{"formula": "(101) surface of α-cristobalite SiO2 with 4.9 Q³ silanols per nm²", "case": "reaction O-Zr(NEtMe)3* + H2O + H2O → O-Zr(NEtMe)2(OH)* + HNEtMe + H2O (co-reactant's ligand exchange; following O-H* + Zr(NEtMe)4 → O-Zr(NEtMe)3* + HNEtMe; the grafted Zr is bonded to one O and one OH of the surface), 1.63 nm² cell", "xc": "RPBE//r2SCAN+rVV10", "remark": "r2SCAN+rVV10 missed its lab check on barriers; a barrierless path may exist; other bonds change too", "transition-state energy above the adsorbed reactants [eV]": 0.75, "E(TS) − E(separated reactants) [eV]": 0.15, "transition-state energy relative to the adsorbed products [eV]": 1.48, "overall ΔE‡ including the desorption step (greatest rise from any state to any that follows it) [eV]": 0.75}